Calculated properties

With r²SCAN on r²SCAN+rVV10 geometries, we obtain for a surface Hf atom (bonded to 3 O and 3 F, and to Br of the adsorbate; 2.7 Å below the adsorbate-free surface's top heavy atom) beside intact adsorbed HBr on a-HfO2 with F coverage of 6.7 nm⁻² (adsorption density 0.84 nm⁻²) (remark: one small patch, and a learned potential made the glass; the surface is metastable, as it has a lower form; at best metastable, as a reacted form is lower; a bond of the surface opens) a Bader charge of Hf (ground state) of 2.65 e and a Bader charge of Hf (with the core hole, counting its charge) of 2.79 e.